Simulation summary

1. bare, unpassivated (001) surface of the monoclinic polymorph of HfO₂, surface Hf atom (bonded to 5 O, and to S of the adsorbate; 0.8 Å below the adsorbate-free surface's top heavy atom) beside intact adsorbed EtSH, surface coverage 0.95 nm⁻²: HSE06 ΔSCF on r2SCAN+rVV10 geometries (remark: its lab check passed, but had no case like this; the surface is metastable, as it has a lower form; at best metastable, as a reacted form is lower; less sure for a transition metal in a compound) Hf 4f7/2 chemical shift referenced to the substrate's own Hf 4f7/2 line -0.06 eV